Computed values

With r2SCAN, we obtain for AuCoTe4 in P2/m a calculated band gap of 0.0 eV.
With r2SCAN+U+rVV10, we obtain for trirutile iron(III) tellurate a calculated least direct gap of 2.31 eV.
Calculations on Dion–Jacobson perovskite Nb3Sr2RbO10 with HSE06 yield a calculated band gap of 2.9 eV.
With r2SCAN+rVV10, harmonic, we obtain for Sn2RhTlS6 in C2/m a lowest optical phonon at Γ (negative if imaginary) by r2SCAN of 37 cm⁻¹, a highest phonon at Γ without the LO shift by r2SCAN of 333 cm⁻¹, a lowest phonon among the waves that double the cell (negative if imaginary) by r2SCAN of 24 cm⁻¹, a most imaginary phonon (negative, or 0 if there is none) by r2SCAN of 0 cm⁻¹, a top of the phonon spectrum by r2SCAN of 343 cm⁻¹ and a mean phonon frequency by r2SCAN of 209 cm⁻¹.
With r2SCAN, we obtain for CoZr6Sb2 in P-62m a volume of 21 Å³ per atom.
Calculations on Fe5Ag4O10 in P-1 with r2SCAN+U (remark: the magnetic order is undecided) yield a largest atomic moment of 3.93 μB, a magnetisation of 0.23 T, a size of the spin polarisation at Fermi level of 13 % and a lead of parallel spins over the best other order of -13 meV per magnetic atom.
With r2SCAN, we obtain for AuMoNb2 in Ama2 a net moment of 0.0 μB per atom.
With r2SCAN linear response, Monte Carlo, we obtain for Zn2Ni2Mn in P4/m (transition: Curie) a Curie temperature by linear response of 519 K.
Calculations on Co23Hf6 in Fm-3m with r2SCAN yield a density of 10.84 g/cm³, an energy above competing phases of -26 meV/atom, a cohesive energy of 5.28 eV/atom and a states at Fermi level of 0.69 per eV per atom.
Calculations on FeMnGe in P4/nmm with r2SCAN yield an energy of formation of -0.1 eV per atom.
Calculations on Ga2PdTm in Cmcm with PBE yield a density of 9.41 g/cm³, an energy above competing phases of -42 meV/atom and a states at Fermi level of 0.39 per eV per atom.
Calculations on Fe2TaSi in Fm-3m with r2SCAN yield a net moment of 0.0 μB per atom.
With r2SCAN, we obtain for CsCdP7 in P321 a density of 2.84 g/cm³, an energy above competing phases of 39 meV/atom and a cohesive energy of 3.08 eV/atom.
Calculations on NaSnTeI in P4/mmm with HSE06 yield a calculated band gap of 0.6 eV.
Calculations on Co2FeTi2Sb2 in P-4m2 with r2SCAN+rVV10 yield a net moment of 0.3 μB per atom.
Calculations on Mg3MnO4 in I4/mmm with r2SCAN+U yield an energy of formation of -2.8 eV per atom.
Calculations on Pb2BiO2(AsO4) in Cmc21 with HSE06 yield a calculated least direct gap of 3.89 eV.
Calculations on tetragonal BiLaOS2 with optB86b-vdW yield a net moment of 0.0 μB per atom.
Calculations on CeIrCuGe2 in P4/nmm with PBE yield a bulk modulus of 121 GPa.
Calculations on AlPt2Zr3 in Fd-3m with r2SCAN yield a density of 10.17 g/cm³, an energy above competing phases of 62 meV/atom, a cohesive energy of 6.27 eV/atom and a states at Fermi level of 0.78 per eV per atom.
With r2SCAN, we obtain for NiV2N2 in I4/mmm (no spin) a shear modulus of 128 GPa and a Young's modulus of 331 GPa.
Calculations on FeRu(BO3)2 in P-1 with r2SCAN+U yield a net moment of 0.0 μB per atom.
With r2SCAN, we obtain for NiRb3O4 in I-42m a density of 3.76 g/cm³ and a cohesive energy of 3.38 eV/atom.
Calculations on B3Se2S3I in Pnma (no spin) with r2SCAN+rVV10 yield a volume of 25 Å³ per atom.
With r2SCAN, we obtain for PtIrNb6 in Pm-3 a volume of 17 Å³ per atom.
With r2SCAN, we obtain for MnTi4N5 in R-3m a net moment of 0.0 μB per atom.
With r2SCAN+rVV10, we obtain for Zn3SiSb2Te2 in P-4m2 an energy of formation of -0.2 eV per atom.
With r2SCAN, we obtain for ThSO4F2 in P4/n an energy of formation of -2.9 eV per atom.
With r2SCAN, we obtain for VGeSi in P3212 a density of 6.24 g/cm³, an energy above competing phases of 109 meV/atom, a cohesive energy of 4.67 eV/atom and a states at Fermi level of 0.44 per eV per atom.
With r2SCAN, we obtain for RbMnO4 in Pnma a net moment of 0.0 μB per atom.
With PBE, we obtain for Mo4LaP12 in Im-3 a density of 5.03 g/cm³, an energy above competing phases of 332 meV/atom, a cohesive energy of 4.45 eV/atom and a states at Fermi level of 0.74 per eV per atom.
Calculations on BeAlBO4 in R3 with HSE06 yield a net moment of 0.0 μB per atom.